Computed values

[scalar-relativistic ωB97M-V] an isolated pair of neutral Be and Ba atoms, lowest electronic state found, spin-unrestricted (remark: unlike r2SCAN's): 2M_S at R = 0.2 Å = 2
[scalar-relativistic LDA] free pair of neutral indium and barium atoms, lowest electronic state found, spin-unrestricted (remark: unlike r2SCAN's): 2M_S at R = 0.35 Å = 1, 2M_S at R = 0.6 Å = 3, 2M_S at R = 0.9 Å = 3
[scalar-relativistic r²SCAN] free pair of neutral chromium and tellurium atoms, lowest electronic state found, spin-unrestricted: 2M_S at R = 1.5 Å = 6, 2M_S at R = 1.6 Å = 4, 2M_S at R = 1.8 Å = 4
[scalar-relativistic r²SCAN] free pair of neutral rubidium and bismuth atoms, lowest electronic state found, spin-unrestricted: 2M_S at R = 0.9 Å = 0.00, 2M_S at R = 1 Å = 0.00, 2M_S at R = 1.1 Å = 0.00, 2M_S at R = 1.2 Å = 0.00, 2M_S at R = 1.3 Å = 0.00, 2M_S at R = 1.4 Å = 0.00
[scalar-relativistic r²SCAN] free pair of neutral hydrogen and nitrogen atoms, lowest electronic state found, spin-unrestricted: 2M_S at R = 0.6 Å = 2, 2M_S at R = 0.7 Å = 2, 2M_S at R = 0.8 Å = 2, 2M_S at R = 0.9 Å = 2
[scalar-relativistic CCSD(T)] free pair of neutral oxygen and manganese atoms, lowest electronic state found, spin-unrestricted (remark: unlike r2SCAN's): 2M_S at R = 0.4 Å = 1
[scalar-relativistic r²SCAN] free pair of neutral scandium and ruthenium atoms, lowest electronic state found, spin-unrestricted: 2M_S at R = 1.2 Å = 1, 2M_S at R = 1.3 Å = 1, 2M_S at R = 1.4 Å = 1, 2M_S at R = 1.5 Å = 1, 2M_S at R = 1.6 Å = 1, 2M_S at R = 1.8 Å = 1
[scalar-relativistic MP2] free pair of neutral arsenic and krypton atoms, lowest electronic state found, spin-unrestricted (remark: unlike r2SCAN's): 2M_S at R = 2.4 Å = 3
[scalar-relativistic LDA] free pair of neutral palladium and cadmium atoms, lowest electronic state found, spin-unrestricted (remark: unlike r2SCAN's): 2M_S at R = 0.4 Å = 4, 2M_S at R = 1.2 Å = 0.00
[scalar-relativistic ωB97M-V] an isolated pair of neutral Li and Cr atoms, lowest electronic state found, spin-unrestricted (remark: unlike r2SCAN's): 2M_S at R = 0.2 Å = 1, 2M_S at R = 0.25 Å = 1, 2M_S at R = 1.2 Å = 3
[scalar-relativistic r²SCAN] free pair of neutral chromium and tin atoms, lowest electronic state found, spin-unrestricted: 2M_S at R = 0.3 Å = 2, 2M_S at R = 0.35 Å = 0.00, 2M_S at R = 0.4 Å = 0.00, 2M_S at R = 0.5 Å = 0.00, 2M_S at R = 0.6 Å = 0.00, 2M_S at R = 0.7 Å = 0.00
[scalar-relativistic PBE0] free pair of neutral beryllium and rubidium atoms, lowest electronic state found, spin-unrestricted (remark: unlike r2SCAN's): 2M_S at R = 0.8 Å = 1, 2M_S at R = 1.1 Å = 1, 2M_S at R = 1.8 Å = 1
[scalar-relativistic CCSD(T)] an isolated pair of neutral Be and Cu atoms, lowest electronic state found, spin-unrestricted (remark: unlike r2SCAN's): 2M_S at R = 0.25 Å = 1, 2M_S at R = 0.3 Å = 1, 2M_S at R = 0.35 Å = 1, 2M_S at R = 0.6 Å = 1
[scalar-relativistic LDA] free pair of neutral boron and cesium atoms, lowest electronic state found, spin-unrestricted (remark: unlike r2SCAN's): 2M_S at R = 0.35 Å = 0.00, 2M_S at R = 0.6 Å = 0.00
[scalar-relativistic r²SCAN] free pair of neutral magnesium and technetium atoms, lowest electronic state found, spin-unrestricted: 2M_S at R = 0.5 Å = 1, 2M_S at R = 0.6 Å = 1, 2M_S at R = 0.8 Å = 3, 2M_S at R = 1 Å = 1, 2M_S at R = 1.1 Å = 1, 2M_S at R = 1.2 Å = 1
[scalar-relativistic ωB97M-V] an isolated pair of neutral Br and Sn atoms, lowest electronic state found, spin-unrestricted (remark: unlike r2SCAN's): 2M_S at R = 0.3 Å = 1, 2M_S at R = 0.7 Å = 1
[scalar-relativistic CCSD(T)] free pair of neutral titanium and lutetium atoms, lowest electronic state found, spin-unrestricted (remark: unlike r2SCAN's): 2M_S at R = 1.8 Å = 1
[scalar-relativistic Hartree-Fock] free pair of neutral nickel and barium atoms, lowest electronic state found, spin-unrestricted (remark: unlike r2SCAN's): 2M_S at R = 0.4 Å = 2, 2M_S at R = 0.6 Å = 2, 2M_S at R = 2 Å = 2
[scalar-relativistic MP2] free pair of neutral lithium and vanadium atoms, lowest electronic state found, spin-unrestricted (remark: less sure, as one determinant describes the pair poorly; unlike r2SCAN's): 2M_S at R = 1.6 Å = 4
[scalar-relativistic r²SCAN] free pair of neutral cesium and lead atoms, lowest electronic state found, spin-unrestricted (remark: spin-contaminated, so the true ground state's may differ): 2M_S at R = 0.9 Å = 1
[scalar-relativistic Hartree-Fock] free pair of neutral aluminum and bromine atoms, lowest electronic state found, spin-unrestricted (remark: unlike r2SCAN's): 2M_S at R = 0.45 Å = 2, 2M_S at R = 0.5 Å = 2
[scalar-relativistic r²SCAN] free pair of neutral indium and rhenium atoms, lowest electronic state found, spin-unrestricted (remark: spin-contaminated, so the true ground state's may differ): 2M_S at R = 0.5 Å = 0.00, 2M_S at R = 0.6 Å = 0.00, 2M_S at R = 1.6 Å = 2, 2M_S at R = 2.2 Å = 4
[scalar-relativistic r²SCAN] an isolated pair of neutral Ru and W atoms, lowest electronic state found, spin-unrestricted (remark: spin-contaminated, so the true ground state's may differ): 2M_S at R = 0.4 Å = 0.00, 2M_S at R = 0.8 Å = 2, 2M_S at R = 0.9 Å = 2, 2M_S at R = 1.1 Å = 2
[scalar-relativistic r²SCAN] free pair of neutral zirconium and molybdenum atoms, lowest electronic state found, spin-unrestricted (remark: spin-contaminated, so the true ground state's may differ): 2M_S at R = 0.4 Å = 0.00, 2M_S at R = 0.45 Å = 0.00, 2M_S at R = 0.5 Å = 0.00, 2M_S at R = 2 Å = 2